Rb8Ge4Sb4O3S13I4 (P1) was studied in r2SCAN+rVV10, where its compression modulus equals 14 GPa.
Within r2SCAN, intermetallic La5Ir3 (P4/ncc) is found to have a compression modulus of 62 GPa.